Computed values

Within r²SCAN, SrCu9Al4 in I4/mcm is found to have a volumetric mass density of 6.31 g/cm3, an energy relative to the most stable decomposition products of -9 meV atom⁻¹, a cohesive energy (E_coh) of 3.91 eV atom⁻¹ and a N(EF) of 0.42 per eV per atom.